Computed values

BaSr2Ag6 (P6/mmm), Zn substituting for Ag, 1 in 18; PBEsol; energy of substitution 0.0 eV
strontium mercury germanide Sr2HgGe (Fm-3m, No. 225), (110) slab, slab thickness = 10.9 Å; HSEsol+SOC; EA 2.8 eV
ZrFeCoIn intermetallic (F-43m, No. 216); SCAN (remark: doubtful: the average over energy may be far from the value at the Fermi level itself, and can even change the other way); density of electronic states g(E) within roughly 0.4 eV on either side of the Fermi level 0.417 states/eV per atom
magnesium nickel oxide MgNiO3 (R-3, No. 148), (0001) slab, slab thickness = 13.5 Å; r2SCAN; surface energy 1.0 J/m²
HfPdIn intermetallic (P-62m, No. 189); PET-OMAD-S (machine-learned potential) (remark: without LO-TO splitting); highest phonon wavenumber at q = 0 (without LO–TO splitting) 205 1/cm
ScAlN2 (Pmc21), Fe substituting for Al, 1 in 8; HSE06; calculated largest energy gap near the Fermi level 2.042 eV; calculated occupied-unoccupied gap 2.042 eV; net spin magnetic moment per cell 5 μ_B; largest on-site spin moment 3.836 μ_B
ordered Sn0.375Si0.125Ge0.5 (Pmm2, No. 25); HSE12s; density of electronic states g(E) within roughly 0.4 eV on either side of the Fermi level 0.035 states/eV per atom
CsSrCl3 (P4/mbm), (100) surface, 15.5 Å film; HSE06; E_vac − E_VBM 7.7 eV
MnFe2Ni3 intermetallic (P4/nmm, No. 129); HSE06; density of electronic states g(E) within roughly 0.4 eV on either side of the Fermi level 0.424 states/eV per atom; spin polarization near EF -53.79 %; largest on-site spin moment 3.729 μ_B
MgPtIn4 intermetallic (I4/mcm, No. 140); PBEsol; density of electronic states g(E) within roughly 0.4 eV on either side of the Fermi level 0.373 states/eV per atom
L12 Pt3Ag (Pm-3m), (311) surface, 4.8 Å film; HSE06; calculated energy band gap 0.0 eV
silver aluminum tin selenide AgAlSnSe4 (I-4, No. 82), P incorporated on the Se sublattice, 1 of 20 replaced; r2SCAN; net spin magnetic moment per cell 1 μ_B; largest on-site spin moment 0.425 μ_B